DFT results

[LC-ωPBE-D3(BJ)/SMD//B3LYP-D4] reaction of HF with Ge(SiH3)(OH)2–SiH3 (model compound for SiGe) that cleaves the Ge–Si linkage in aqueous solution, associative pathway, 6 additional explicit waters, etchant concentration 1 mol/L (remark: this method missed its lab check): Gibbs energy of the reactant complex relative to the separated reactants (25 °C) = 19.4 kJ/mol, Gibbs energy of the first transition state relative to the separated reactants (Ge-F forms, 25 °C) = 53.9 kJ/mol, Gibbs energy of the first intermediate relative to the separated reactants (adduct, 25 °C) = 45.6 kJ/mol, Gibbs energy of the second transition state relative to the separated reactants (Ge-Si breaks, 25 °C) = 160.4 kJ/mol, Gibbs energy of the second intermediate relative to the separated reactants (with the bond broken and a new group on the center, 25 °C) = 154.4 kJ/mol, Gibbs energy of the third transition state relative to the separated reactants (2 H transfers, 25 °C) = 156.7 kJ/mol
[PBE0-D3(BJ)/SMD//B3LYP-D4] wet chemical oxidation of the Si-Si bond of SiF3-SiH3 (Si cluster model) with aqueous H2SO5, 3 more explicit waters, c(etchant) = 1 mol/L, etchant preassembled, oxidation in multiple steps (remark: this method missed its lab check): Gibbs energy of the reactant complex relative to the separated reactants (25 °C) = 28.6 kJ/mol, Gibbs energy of the intermediate relative to the separated reactants (adduct, 25 °C) = 59.4 kJ/mol, Gibbs energy of the second transition state relative to the separated reactants (Si-O forms, Si-Si breaks, O-O breaks and H transfer, 25 °C) = 62.5 kJ/mol, Gibbs energy of the product complex relative to the separated reactants (25 °C) = -488.9 kJ/mol
[LC-ωPBE-D3(BJ)/SMD//B3LYP-D4] N(CH3)4⁺-assisted Si–N cleavage by aqueous OH⁻ in the Si(CH3)2(NH2)-NHSiH3 model of SiCN, microsolvated by 3 additional H2O, c(preassociated etchant) = 1 mol/L, associative path (remark: this method missed its lab check): Gibbs energy of the reactant complex relative to the separated reactants (25 °C) = 19.4 kJ/mol, Gibbs energy of the first transition state relative to the separated reactants (Si-O forms, 25 °C) = 69.4 kJ/mol, Gibbs energy of the intermediate relative to the separated reactants (adduct, 25 °C) = 65.4 kJ/mol, Gibbs energy of the second transition state relative to the separated reactants (Si-N breaks and H transfer, 25 °C) = 84.2 kJ/mol, Gibbs energy of the product complex relative to the separated reactants (25 °C) = -20.2 kJ/mol
[ωB97M-V/C-PCM//B3LYP-D4] NH2O⁻-induced Si–Si bond breaking in water at a Si(OH)2-Si edge position of the H-passivated Si10 cage mimicking Si(100), associative pathway, 3 additional explicit waters, etchant concentration 1 mol/L (remark: this method missed its lab check): Gibbs energy of the reactant complex relative to the separated reactants (25 °C) = -38.2 kJ/mol, Gibbs energy of the first transition state relative to the separated reactants (Si-O forms, 25 °C) = 4.6 kJ/mol, Gibbs energy of the first intermediate relative to the separated reactants (adduct, 25 °C) = -20.8 kJ/mol, Gibbs energy of the second intermediate relative to the separated reactants (with the bond broken and a new group on the center, 25 °C) = -49.6 kJ/mol, Gibbs energy of the third transition state relative to the separated reactants (H transfer, 25 °C) = -25.2 kJ/mol, Gibbs energy of the product complex relative to the separated reactants (25 °C) = -103.4 kJ/mol